According to DFT-r2SCAN, amorphous Zr45Cu36P19 (remark: a learned potential made the glass; the density missed its lab check) has a tensile modulus of 93.433 GPa, a mean coordination by solid-angle shells of 11.477 and a mean bond length by solid-angle shells of 2.868 Å. At the r²SCAN shifted to the HSE06 gap level, monoclinic F$_{7}$Li$_{2}$Rb$_{2}$Sr [C2/m, monoclinic] shows an index of refraction n for 589 nm light of 0.98. According to r²SCAN + SOC, conduction-band electrons in hexagonal Al$_{3}$C$_{3}$Sc [P6$_{3}$/mmc, hexagonal] (remark: The undoped crystal's own electrons and holes change the coefficient by 10 μV/K or more up to 10¹⁹ per cm³ at 600 K and up to 10²⁰ at 900 K, and the second set's often at heavier doping and lower temperature too. Those values hang on the gap, and on giving electrons and holes the same relaxation time. r2SCAN usually makes a gap too narrow. HSE06 gives these bands a gap of 0.74 eV) has a S (900 K, doping 1e+18 cm⁻³) of -58 μV K⁻¹. At the r²SCAN+rVV10 with HSE06 band edges level, Gd on Pb's site in galena (PbS) [Fm-3m] (in the growth that favours it most) (remark: further charges may be stable) shows a formation energy with the Fermi level at midgap of -0.14 eV. According to r²SCAN + SOC, tetragonal Cu$_{2}$GaNi$_{5}$ [I4/mmm, tetragonal] has a magnetocrystalline anisotropy K of -0.15 MJ/m³ and a magnetocrystalline anisotropy (MCA) of -0.016 meV per magnetic atom. At the r²SCAN with HSE06 band edges level, a N self-interstitial in tetragonal BaN$_{2}$Zr [P4/nmm, tetragonal] (remark: further charges may be stable) shows a number of unpaired electrons (q = +3) of 0.00. According to r²SCAN + SOC, rhombohedral Mn$_{3}$Ni$_{3}$Sn$_{2}$ [R3m, rhombohedral] has a magnetocrystalline anisotropy K of -0.094 MJ/m³ and a magnetocrystalline anisotropy (MCA) of -0.022 meV per magnetic atom. At the r²SCAN+rVV10 with HSE06 band edges level, 1L-PtSSe/1L-BiTeCl shows a conduction band offset E$_{c}$(PtSSe) − E$_{c}$(BiTeCl) of 1.908 eV. According to r²SCAN with HSE06 band edges, a W substitutional on Ta in monoclinic GeO$_{6}$Ta$_{2}$ [Cc, monoclinic] (position 4a, x/a = 0.33, y/b = 0.25, z/c = 0.03) has a charge-state transition level (+1/0) referenced to the VBM of 2.25 eV, a charge-state transition level (+1/0) under the CBM of 1.05 eV, a charge-state transition level (0/-1) referenced to the VBM of 2.67 eV and a charge-state transition level (0/-1) under the CBM of 0.63 eV. At the r²SCAN+rVV10 with HSE06 band edges level, the PbSe(110)/Gd$_{2}$O$_{3}$(110) interface (remark: 4f levels left out; this method missed its lab check) shows a conduction band offset E$_{c}$(PbSe) − E$_{c}$(Gd$_{2}$O$_{3}$) of -2.97 eV. According to DFT-r2SCAN, 193Ir Mössbauer spectroscopy of tetragonal Fe$_{2}$IrSi [P4mm, tetragonal] has an iridium quadrupole splitting Δ of -1.20 mm/s, an Ir-site V$_{zz}$ of -7.79 ×10²¹ V/m² and a (V$_{xx}$ − V$_{yy}$)/V$_{zz}$ at the Ir site of 0.00. According to r²SCAN with HSE06 band edges, W on Sb's site in AgGeSbO5 [C2/c] (in the growth that favours it most) (remark: further charges may be stable) has a formation energy with the Fermi level at midgap of 0.36 eV.